Calculated properties

Crystal & Space group & System & Functional & Remark & Result \\
\hline
ZrHfO4 & P4/mmm & - & GW (G0W0 from PBE) & - & theoretical Eg^dir 4.739 eV \\
Sc2AlN3 & R3 & on the lattice of In2AlN3 & DFT-PBEsol & - & average nearest-neighbor distance ⟨dNN⟩ 2.014 angstrom; average nearest-neighbor distance at the 4-coordinate Sc site 2.119 angstrom \\
AgInSn2 & C2/m & - & RPBE & doubtful: it includes the strain energy of another functional's geometry & E_form 0.08 eV per atom \\
ZrTaWN3 & P3m1 & at 5 GPa & rVV10 & - & average DOS within approximately ±0.2 eV of the Fermi level 0.442 states/eV per atom \\
HfGeO4 & Cmmm & - & SevenNet-0 (machine-learned potential) & without LO-TO splitting & ω_max(Γ) 767 1/cm \\
SnSSe & - & free-standing 2D crystal, in the unit cell of TiSSe & HSE03 & doubtful & E_vac − E_CBM 4.35 eV \\
Sr2SiCO6 & R32 & biaxially strained by +3% in the (0001) plane, cell otherwise fixed & DFT-PBE & - & strain energy 12.47 meV per atom; average in-plane stress (tensile positive) 4.109 GPa \\
ordered ZnS0.6Se0.2Te0.2 & Imm2 & biaxially strained by -1.5% in the (001) plane, cell otherwise fixed & DFT-HSE06 & - & theoretical E_gap 2.16 eV \\
Ba3MgNb2O9 & P-3m1 & uniaxial strain ε = -1.2% along [0001] & DFT-r2SCAN & - & strain energy 1.723 meV per atom; uniaxial normal stress (compression negative) -3.077 GPa \\
NaSnFBr2 & P4/mmm & - & DFT-PBEsol & without LO-TO splitting & ω_max(Γ) 217 1/cm \\
InNbO4 & C2/m & - & SCAN & - & hole effective mass (harmonic mean over directions) 2.706 m_0 \\
ordered Sc0.75Al0.25N & Pmmm & biaxially strained by +1.5% in the (100) plane, cell otherwise fixed & MACE-MPA-0 (machine-learned potential) & - & strain energy 7.859 meV per atom; average in-plane stress (tensile positive) 7.479 GPa \\
Be2SnSiN4 & I-42m & - & vdW-DF & doubtful: it includes the strain energy of another functional's geometry & relative energy E_rel (reference: I-4 ordering) -21.20 meV per atom \\
Ni2In-type Rb2S & P6_3/mmc & - & DFT-PBEsol & - & lowest optical-branch frequency at the BZ center (negative for an imaginary mode) 25.16 1/cm; direction-averaged optical dielectric constant 3.932 \\
ordered Ba0.5Sr0.5ZrO3 & P4/mmm & - & DFT-PBE & - & E_form -3.25 eV per atom \\
SnC & P6_3mc & uniaxial strain ε = +1.5% along [1-100] & HSE03 & - & theoretical Eg^dir 1.493 eV \\